According to r2SCAN+rVV10 on rev-vdW-DF2 geometries, an ordered monolayer of the aminosilane C22H49NSi (O-H* + R-SiMe2(NMe2) → O-SiMe2R* + HNMe2, R = octadecyl) on α-quartz SiO2(10-10) with 7.6 vicinal silanols per nm² (2.55 molecules/nm², 2 per cell) (remark: not checked against measurements) has a reaction energy per molecule (from the uncoated surface and the gas, negative if favourable) of -1.98 eV.

According to r2SCAN, an In atom (bonded to 5 O; to 6 O without the defect; 2.61 Å from the defect) at an O vacancy (charge 0; the missing O was bonded to 2 In and 2 Zn; nearest metals Zn at 2.1 Å, Zn at 2.2 Å, In at 2.3 Å, In at 2.6 Å and Zn at 3.3 Å) in a-In-Zn-O (cation ratio In:Zn = 1:2) (remark: not checked against measurements; a learned potential made the glass; with the core hole its sign may differ) has an initial-state In 1s binding-energy shift (relative to its element's mean in the defect-free film) of 0.00 eV and an initial-state In 1s binding-energy shift (relative to the same atom without the defect) of 0.33 eV.

According to PBEsol ΔSCF on r2SCAN+rVV10 geometries, a surface O atom (bonded to 3 Hf, and to Ni of the adsorbate; 1.2 Å below the adsorbate-free surface's top heavy atom) beside the adsorbed product of the step Ni(CO)4 → Ni(CO)3* + CO on OH-terminated m-HfO$_{2}$($\bar{1}$11) (terminal OH: 2.3 nm⁻², bridging OH: 2.3 nm⁻²) (adsorbed at an areal density of 0.76/nm²) (remark: its lab check passed, but had no case like this; the product may have lower forms) has a core-level O 1s binding energy (from the vacuum level of the adsorbate-free surface, calibrated to one measured line) of 535.72 eV and a core-level O 1s binding-energy shift (relative to the substrate's own line) of 0.38 eV.

At the r2SCAN level, an O atom (bonded to 1 In, 2 Ga and 1 Zn; 2.57 Å from the defect) at an O vacancy holding two H (charge +2; as one H on metal and a hydroxyl; the missing O was bonded to 2 In and 1 Zn; nearest metals In at 1.8 Å, Zn at 2.5 Å, Zn at 2.7 Å, In at 2.8 Å and Zn at 3.2 Å) in amorphous mixed oxide of indium, gallium and zinc in the atomic proportions 2:1:2 (remark: such values missed their lab check; a learned potential made the glass; the structure isn't a minimum in HSE06; includes a lasting rearrangement of the glass) shows a quadrupole coupling C_Q of ¹⁷O of 1.86 MHz and a field-gradient asymmetry η of 0.83.

At the r2SCAN level, crystalline GaSb (F-43m) containing 6.25 Se_Sb impurities per hundred Sb sites (1.1×10²¹ cm⁻³) (periodic neutral dopants, pristine r2SCAN+rVV10 cell) (remark: not checked against measurements; rough, as the carriers share unlike valleys) shows a calculated change in the band gap from the dopants' lattice strain alone of 0.002 eV.

According to r2SCAN+rVV10 on rescaled r2SCAN geometries, I at a vacancy trap on the N sublattice of cubic HfN (space group No. 225) (6 Hf and 12 N around I, counting N vacancy formation relative to pure N, I supplied by HI with loss of H$_{2}$) (remark: not checked against measurements; the small cell strains the trapped impurity, raising its energy) has a solution energy (without zero-point energy) of 11.85 eV and a solution energy (with zero-point energy from r2SCAN) of 11.89 eV.

At the LAK on r2SCAN geometries level, an O atom (bonded to 3 Ga at 1.81 to 2.05 Å) in Ga$_{2}$O$_{3}$ with an amorphous structure (non-defective cell, melt-quench realization 7) (remark: such values missed their lab check; a learned potential made the glass) shows a quadrupole coupling C_Q of ¹⁷O of 4.43 MHz.

According to ωB97X-D3(BJ), the product complex of the gas-phase ligand exchange WO(CH3)3F + Al(CH3)3 → WO(CH3)4 + Al(CH3)2F (singlet) has a Al-F distance (bond that the reaction forms) of 1.80 Å and a Al-F Mayer bond order (bond that the reaction forms) of 0.65.